DFT results

## Ba2N in #166, (10-11)-oriented surface, d_slab = 6.7 Å
r²SCAN results
DOS near E_F (about ±0.2 eV): 0.475 states/eV per atom

## Ag2IrY3 in #164, (10-10)-oriented surface, d_slab = 8.6 Å
vdW-DF-C09 results
DOS near E_F (about ±0.2 eV): 0.716 states/eV per atom

## SnTa5, slab model of the (010) surface, approximately 14 Å thick, {110} in cubic notation, with tungsten replacing the outermost tantalum
HSE06 results
DOS near E_F (about ±0.2 eV): 0.514 states/eV per atom

## SnCu2Zr in #194, (10-10)-oriented surface, d_slab = 11.1 Å
HSE06 results
DOS near E_F (about ±0.2 eV): 0.278 states/eV per atom

## Pd3Ta in #11, (100)-oriented surface, d_slab = 9.5 Å
r²SCAN+SOC results
DOS near E_F (about ±0.2 eV): 0.563 states/eV per atom

## Au8PdMg2 in #12, (001)-oriented surface, d_slab = 18.6 Å
r²SCAN+rVV10 results
DOS near E_F (about ±0.2 eV): 0.294 states/eV per atom

## Y2Ta2C3 in C2/m
OFR2 results
DOS near E_F (about ±0.2 eV): 0.449 states/eV per atom

## AlGaAsSb in #8
r²SCAN+D3(BJ) results
DOS near E_F (about ±0.2 eV): 0.328 states/eV per atom
average band velocity magnitude at E_F: 10.07 10⁵ m/s

## AlZnPdRh in #99, (110)-oriented surface, d_slab = 4.3 Å
LDA results
DOS near E_F (about ±0.2 eV): 0.405 states/eV per atom

## SnRuCe in #12, (001)-oriented surface, d_slab = 14.4 Å
N12 results
DOS near E_F (about ±0.2 eV): 1.679 states/eV per atom

## AgMo5 in #10, (100)-oriented surface, d_slab = 8.0 Å
r²SCAN results
DOS near E_F (about ±0.2 eV): 0.710 states/eV per atom

## Zn2ZrMg, slab model of the (110) surface, ca. 9 Å thick, outermost magnesium exchanged for lithium
HSE06 results
DOS near E_F (about ±0.2 eV): 0.460 states/eV per atom